[RPBE//rev-vdW-DF2] Si₃H₈(ads) → SiH₃SiHSiH₃(ads) + H(ads) on tetragonal WSi₂(112) (Si termination, Si precoverage 9.6 nm⁻²), simulation cell of 1.24 nm² in the surface plane (remark: not checked against measurements; the surface itself rearranges): reaction energy (each species adsorbed separately) = -1.16 eV
[rev-vdW-DF2] CH₃OH* → CH₃* + OH* over Ru(10-15) precovered with 4-isopropyltoluene at 0.6 nm⁻², 1.69 nm² cell, cymene: p-cymene (remark: this method missed its lab check on clean surfaces' barriers; the search may have missed a lower arrangement of the layer; the clean surface was searched harder than the layer; the clean surface's cell may differ in width): energy of the transition state less that on the clean surface, both relative to the gas = 0.41 eV
[DFT-r2SCAN] zircon (ZrSiO₄), hydrogen–yttrium complex (Hᵢ–Y_Zr), in the q = 0 charge state: Bader charge of O (mean over 3 atoms 3.0 Å from the defect's centre) = -1.50 e, Bader charge of O (mean over 2 atoms 3.2 Å from the defect's centre) = -1.50 e, Bader charge of O (one atom 3.3 Å from the defect's centre) = -1.50 e, Bader charge of O (one atom 3.6 Å from the defect's centre) = -1.49 e, Bader charge of O (one atom 3.7 Å from the defect's centre) = -1.50 e
[r2SCAN on HSE06 geometries] monoclinic HfO₂ [P2₁/c], silicon–sulfur complex (Si_Hf–S_O), charge -1, spin 1/2, on the O site with 4 Hf at a mean 2.20 Å, about C1 symmetry, nucleus: O with 1 Si at 1.66 Å and 2 Hf at 2.10 to 2.19 Å, 1.66 Å from the atom with the most spin (remark: this charge is never the stable one; in a test radical the isotropic part was over 25% off the all-electron value): isotropic ¹⁷O hyperfine coupling a = -48.7 MHz, axial ¹⁷O hyperfine coupling b (A∥ = a + 2b) = -4.25 MHz
[DFT-r2SCAN] low-density a-InGaZnO₄ model with ρ = 4.75 g·cm⁻³, Zn atom (with a share of the trapped electrons; neighbours O at 1.97, 2.06 and 2.10 Å; nearest metal Ga at 2.45 Å; 2.72 Å from the defect) at interstitial H (charge -1; as a hydroxyl; nearest metals Zn at 2.6 Å, Zn at 2.7 Å, In at 3.0 Å, Ga at 3.5 Å and In at 3.8 Å) (remark: not checked against measurements; a learned potential made the glass; the structure isn't a minimum in HSE06; metals trap two of the electrons, and in HSE06 such forms are almost never as stable as charge +1; includes a lasting rearrangement of the glass; without the cell's charged background, about 0.2 eV higher per unit of positive charge; with the core hole its sign may differ): initial-state Zn 1s binding-energy shift (relative to its element's mean in the defect-free film) = 0.62 eV, initial-state Zn 1s binding-energy shift (relative to the same atom without the defect) = 0.90 eV
[ωB97X-D3(BJ)] transition state of the gas-phase protolysis MoO2(acac)2 + CH3OH → MoO2(CH3O)(acac) + Hacac, singlet path; Hacac: acetylacetone (enol), acac: acetylacetonate: magnitude of the imaginary frequency = 636 cm-1, total Hirshfeld charge on the first reactant's atoms = -0.06 e
[optB88-vdW//rev-vdW-DF2] reaction Ti(N(CH3)2)2Cl2* → Ti(N(CH3)2)2Cl* + Cl* on Si-terminated C54-TiSi2(111) precovered with 8.8 Cl per nm², simulation cell of 1.36 nm² in the surface plane (remark: the same calculation in rev-vdW-DF2 missed its lab check on clean surfaces' barriers; the barrier may be too high, as the path starts above the reactants' lowest state; the saddle has no imaginary mode on a rigid slab; the surface itself rearranges; counts from the reactant's rearranged layer; the top may be too high, as its layer is in a higher form than the reactant's; the search may have missed a lower arrangement of the layer; may include a further rebuilding of the surface; it binds differently on the clean surface): energy of the transition state less that on the clean surface, both relative to the gas = 2.01 eV
[DD-PBE0 on HSE06 geometries] hafnium zirconium oxide (HfZrO₄) [Pc], tungsten–strontium complex (W_Hf–Sr_Hf), polar orthorhombic phase, Hf and Zr in alternate (001) planes, charge +1, spin 1/2, about C1 symmetry, nucleus: W with 7 O at 1.77 to 2.30 Å, part of the defect, 3.77 Å from the atom with the most spin (remark: transition-metal guests' couplings missed their lab check; this charge is never the stable one; the PAW potential made test molecules' isotropic parts too large; the isotropic part lacks core polarization): isotropic ¹⁸³W hyperfine coupling a = -0.09 MHz
[DFT-r2SCAN] arsenic on Si sites in the tetragonal WSi₂(110) / Ti-terminated TiN(111) coincidence interface, most compressed Si site, solute density 1/0.71 nm⁻², coincidence cell 4:9, twist 0.2°, ε(TiN) = 1.2%, 0.4% (remark: not checked against measurements; an idealized interface, with no sites tried inside the TiN): segregation energy from a substitutional site in bulk WSi2 (negative if bound) = -0.50 eV
[ωB97M-V/C-PCM//B3LYP-D4] the aqueous oxidation of the Si-Si bond of Si(OH)2-Si on an edge of a ten-atom cage cut from silicon and capped with H, as on a (100) face (a cluster model of silicon) by H2O2 with HF, 3 further explicit waters, etchant at 1 mol/L, its parts already together, multistep oxidation (remark: this method missed its lab check; in ωB97M-V/SMD it lies below a neighboring minimum, so is no barrier from that side): Gibbs energy of the first transition state relative to the separated reactants (Si-O forms and H transfer, 25 °C) = 63.8 kJ/mol
[harmonic transition-state theory on RPBE//rev-vdW-DF2] the reaction N2O* → NO* + N* on Mo(110) precovered with 2.9 (CH3)3CN per nm², 1.75 nm² cell: log10 of the backward rate constant in s⁻¹ (300 °C, per site at unit coverages) = -7.5, log10 of the reaction probability per collision from the gas (300 °C, if the layer doesn't block it) = 0.0
[DD-PBE0 on HSE06 geometries] α-Al₂O₃ [R-3c], oxygen–lanthanum complex (Oᵢ–La_Al), charge -1, spin 1/2, about C1 symmetry, nucleus: Al with 7 O at 1.84 to 2.12 Å, 1.85 Å from the atom with the most spin (remark: this charge is never the stable one; the isotropic part lacks core polarization): isotropic ²⁷Al hyperfine coupling a = -32.9 MHz, axial ²⁷Al hyperfine coupling b (A∥ = a + 2b) = 1.31 MHz
[r2SCAN+rVV10] Ge,Sn co-doped antipolar orthorhombic Pbca ZrO₂ with 6.25% Ge and 6.25% Sn on the cation sites, cell and ions relaxed to zero stress, single Zr₂₈Ge₂Sn₂O₆₄ SQS cell: effective coordination number of Ge = 5.8, mean bond length of Ge = 1.953 Å, effective coordination number of Zr = 6.8, mean bond length of Zr = 2.146 Å, effective coordination number of Sn = 6.6, mean bond length of Sn = 2.125 Å
[r2SCAN on HSE06 geometries] β-Ga₂O₃, vacancy–beryllium complex (V_Ga–Be_Ga), charge -1, spin 1/2, on the Ga site with 4 O at a mean 1.84 Å and the Ga site with 6 O at a mean 2.00 Å, about C1 symmetry, nucleus: Ga with 5 O at 1.87 to 1.99 Å, part of the defect, 3.3 Å from the atom with the most spin (remark: this charge is never the stable one; the ground state is unsure; the isotropic part lacks core polarization; in a test radical the isotropic part was over 25% off the all-electron value): isotropic ⁶⁹Ga hyperfine coupling a = -4.80 MHz, axial ⁶⁹Ga hyperfine coupling b (A∥ = a + 2b) = 0.26 MHz
[DFT-r2SCAN] wurtzite GaN [P6₃mc], calcium–arsenic complex (Ca_Ga–As_N), lowest-energy structure taken separately for each charge (remark: not checked against measurements): relaxation volume (charge 0) = 26.8 Å³, slope of the formation energy with tensile biaxial strain in the (001) plane (charge 0) = -687 meV/%, slope of the formation energy with tensile strain under uniaxial stress along [100] (charge 0) = -232 meV/%
[rev-vdW-DF2] the reaction SiH2I2* → SiHI2* + H* on Si-terminated NiSi2(111) precovered with 8.7 Cl per nm², 1.15 nm² cell (remark: this method missed its lab check on clean surfaces' barriers; the surface itself rearranges; an adsorbed state may be short-lived; the layer rearranges into a higher form than its reference, and a lower one may exist): reverse activation barrier from the separately adsorbed products = 1.08 eV